{"formula": "KBiS2", "sg": "Cmmm", "case": "P2/m chemical order, 67% hetero-pairs", "xc": "r2SCAN", "total energy with respect to the R-3m-ordered phase [meV/atom]": 273.2}
{"formula": "Pb2SeTe", "sg": "P4/mmm", "case": "P2/m order with 67% unlike pairs", "xc": "LDA", "remark": "doubtful: it includes the strain energy of another functional's geometry", "total energy with respect to the R-3m-ordered phase [meV/atom]": 29.87}
{"formula": "ordered SnS0.5Se0.5", "sg": "Fd-3m", "xc": "PBEsol", "remark": "doubtful: it includes the strain energy of another functional's geometry", "total energy with respect to the R-3m-ordered phase [meV/atom]": -0.007}
{"formula": "ordered PbS0.5Se0.5", "sg": "Fd-3m", "xc": "LDA", "remark": "doubtful: it includes the strain energy of another functional's geometry", "total energy with respect to the R-3m-ordered phase [meV/atom]": 0.116}
{"formula": "CoCu", "sg": "P4/mmm", "xc": "PET-OMat-S (machine-learned potential)", "total energy with respect to the R-3m-ordered phase [meV/atom]": 36.05}
{"formula": "ordered Mg0.5Cd0.25Zn0.25O", "sg": "C2", "xc": "PBEsol", "total energy with respect to the R-3m-ordered phase [meV/atom]": 14.53}
{"formula": "PdPt", "sg": "Imma", "xc": "LDA", "total energy with respect to the R-3m-ordered phase [meV/atom]": 4.575}
{"formula": "RhCo", "sg": "Fd-3m", "xc": "PBEsol", "remark": "doubtful", "total energy with respect to the R-3m-ordered phase [meV/atom]": -8.353}